DFT results

Calculations on a single Ru adatom on one layer of pseudomorphic Nb on Mo(110) with r2SCAN+rVV10 (remark: the added element's arrangement is assumed) yield a shortest distance to an Nb atom at the transition state of the lowest-barrier hop of 2.36 Å, a vertical distance above the clean surface's outermost atom at the saddle of the minimum-barrier hop of 1.84 Å, a Bader charge at the transition state of the lowest-barrier hop of -0.86 e and an absolute Hirshfeld spin moment of the adatom at the saddle point of the easiest hop of 0.00 Bohr magnetons.
Calculations on the reaction Si3H8* → SiH3SiH2* + SiH3* on Si-terminated C54-TiSi2(111) precovered with 10.3 Cl per nm² (lateral cell area: 1.36 nm²) with optB88-vdW//rev-vdW-DF2 (remark: the same calculation in rev-vdW-DF2 missed its lab check on clean surfaces' barriers; the layer has a lower arrangement that the search missed; the saddle has no imaginary mode on a rigid slab; the surface itself rearranges; counts from the reactant's rearranged layer; the top may be too high, as its layer is in a higher form than the reactant's; may include a further rebuilding of the surface) yield an energy of the activated complex relative to the reactant in the gas phase of 1.86 eV.
With r2SCAN+rVV10, we obtain for the reaction Si-C + NH3 → Si-NH2 + H-C of one molecule with one Si-C bond in organosilicate glass (SiCOH) with CH2 as a quarter of its bridges (modelled as Si32C16O48H32) (at one 1.87 Å bond picked as typical, with the attacked Si bonded to 2 O and 2 C, and the leaving C to 2 H and 2 Si at angles of 108°, 108° and 120° to the bond, with the molecule beside it, before it reacts) (remark: the glass is a bond-switching model) a separation between the Si under attack and the departing C of 1.87 Å, a distance between the attacked Si and the N of the molecule of 4.33 Å, a d(N_molecule–H_transferred) of 1.02 Å and a C(leaving)–H(transferred) distance of 5.01 Å.
With transition-state theory on HSE06-D3(BJ)//r2SCAN+rVV10, we obtain for the etch step (*Ge)2(*SiH)GeH + HF(g) + HF(g) → (*Ge)2(*SiH)GeF + HF(g) + H2(g) (HF replacing H, with a second HF as the proton's relay) on Si0.5Ge0.5(100)-(2×1), with one H on each dimer atom (1.22 nm² cell) (remark: r2SCAN+rVV10 missed its lab check on barriers; one random arrangement of the alloy) a log10(k/s⁻¹) from the adsorbed state at 25 °C of -7.0, a log10(k/s⁻¹) from the adsorbed state at 250 °C of 0.9 and a log10(k/s⁻¹) from the adsorbed state at 600 °C of 5.1.
With optB88-vdW//rev-vdW-DF2, we obtain for RuO(CH2CHCHCH2) adsorbed on Ru(10-15) (remark: the same calculation in rev-vdW-DF2 missed its lab check; a bond is so stretched that an adsorbate may be little more than its pieces) a formation energy taking Ru(s), CH₄(g), H₂O(g) and H₂(g) as the reference states of 1.86 eV.
Calculations on Hf on Ga's site in GaAl7N8 (Cm) (an ordered alloy, in the growth that favours it most, with chemical potentials relative to the elements of -2.63 eV for Hf and 0 eV for Ga) with r2SCAN with HSE06 band edges (remark: not checked against measurements) yield a defect formation energy ΔHD,q (q = +1, EF = EV) of -1.46 eV, a defect formation energy ΔHD,q (q = -1, EF = EV) of 8.87 eV, a defect formation energy ΔHD,q (q = -2, EF = EV) of 14.56 eV and a formation energy (EF = Eg/2) of 1.16 eV.
Calculations on the reaction Si-CH3 + HF → Si-F + CH4 of one molecule with one Si-CH3 bond in porous organosilicate glass (SiCOH) with two methyl groups to three Si (modelled as Si27C18O45H54) (at one 1.84 Å bond picked for a low product, with the attacked Si bonded to 3 O and 1 C, and the leaving C to 3 H and 1 Si at angles of 109°, 111° and 113° to the bond) with r2SCAN on r2SCAN+rVV10 geometries (remark: barely checked against measurements; the glass is a bond-switching model; probably about 0.2 eV too low, to judge by coupled cluster on molecules) yield a saddle-point energy (isolated molecule + pristine glass taken as zero) of 1.50 eV and a transition-state energy above the molecule's lowest state beside the bond of 1.58 eV.
Calculations on a Zn atom (neighbours O at 1.95, 1.96, 1.98 and 2.14 Å; H at 1.73 Å; nearest metal Ga at 2.88 Å; 1.73 Å from the defect) at interstitial H (charge 0; as H on metal; nearest metals Zn at 1.7 Å, In at 2.6 Å, In at 2.7 Å, Zn at 3.0 Å and Ga at 3.0 Å) in amorphous mixed oxide of indium, gallium and zinc in the atomic proportions 3:1:2 with HSE06 on r2SCAN geometries (remark: a learned potential made the glass; the structure isn't a minimum in HSE06; the isotropic part lacks core polarization; this form is never the stable one in HSE06) yield an a_iso(⁶⁷Zn) of -35.6 MHz, a zinc-67 principal hyperfine parameter A of smallest magnitude of -11.3 MHz, an intermediate-magnitude principal value of the ⁶⁷Zn hyperfine tensor of -43.8 MHz and a principal ⁶⁷Zn hyperfine coupling constant of largest magnitude of -51.7 MHz.